{"compound": "GaSb", "system": "film with its surfaces parallel to the (10-10) planes, ~8 Å thick, outermost Sb replaced by As", "method": "PBE", "electron affinity [eV]": 4.35}
{"compound": "InGa2AlAs4", "space_group": "Cm", "method": "r2SCAN", "average bond length from As to its 4 closest atoms [Å]": 2.504}
{"compound": "Cd2Zn3S3Se2", "space_group": "Cm", "method": "revPBE+D3(BJ)", "hole effective mass (harmonic mean over directions) [m_e]": 0.284}
{"compound": "B2 CoBe", "system": "(110)-oriented surface, d_slab = 5.5 Å", "method": "PBE", "net spin moment [μB/atom]": 0.37}
{"compound": "Ga2PSb", "space_group": "P3m1", "system": "(11-20)-oriented surface, d_slab = 8.1 Å", "method": "r2SCAN", "surface energy [J/m²]": 0.45}
{"compound": "WTeS", "space_group": "C2/m", "system": "two-dimensional structure, thickness 1 layer", "method": "PBE", "ionisation energy [eV]": 4.75}
{"compound": "AlGaB2N4", "space_group": "P3m1", "method": "PBE", "remark": "without LO-TO splitting", "highest phonon wavenumber at q = 0 (without LO–TO splitting) [1/cm]": 1167}
{"compound": "TaWMo2", "space_group": "Fm-3m", "system": "(110) surface, 6.7 Å film", "method": "PBE", "remark": "doubtful: it includes the strain energy of another functional's geometry", "surface energy [J/m²]": 3.10}
{"compound": "AlGa4YN6", "space_group": "P3m1", "system": "C atom occupying a N lattice site (site 6 of 6), with 16.7% carbon", "method": "PBE", "unit cell dimension a [Å]": 3.291, "cell parameter along the c axis [Å]": 16.36, "average distance from the dopant site to its 4 nearest neighbors [Å]": 2.038, "relative change in volume per atom [%]": 1.704}
{"compound": "antimonselite (Sb2Se3)", "system": "two-dimensional structure, thickness 1 layer", "method": "HSE06@PBE", "theoretical minimum direct band gap [eV]": 1.317, "expt.": "bulk Sb2Se3 (Pnma): smallest direct gap = 1.22 eV"}
{"compound": "ZrCoH3", "space_group": "Cmcm", "system": "(100) surface, 5.3 Å film", "method": "PBE", "net spin moment [μB/atom]": 0.12}
{"compound": "MoS2", "system": "sheet, under +1.5% of biaxial strain in its plane", "method": "HSE06@PBE", "theoretical maximum bandgap in the neighbourhood of the Fermi energy [eV]": 2.228, "theoretical E_gap (HOMO-LUMO) [eV]": 2.228}
{"compound": "Zr3HfO8", "space_group": "Amm2", "system": "Y atom occupying a Zr lattice site (site 2 of 2), 1 in every 6 substituted", "method": "r2SCAN", "ΔE_sub [eV]": 2.37}
{"compound": "Heusler Ga2IrLi", "system": "(110)-oriented surface, d_slab = 8.5 Å", "method": "PBEsol", "vacuum work function [eV]": 4.11}
{"compound": "PtTe", "space_group": "R-3m", "method": "PBE", "density of states within about 0.2 eV of the Fermi energy [states/eV per atom]": 0.474, "average Fermi velocity [10⁵ m/s]": 7.662}
{"compound": "wurtzite MgSe", "space_group": "P63mc", "system": "(11-20) surface, 4.2 Å film", "method": "r²SCAN+D3(BJ)", "remark": "doubtful: it includes the strain energy of another functional's geometry", "surface energy [J/m²]": 0.55}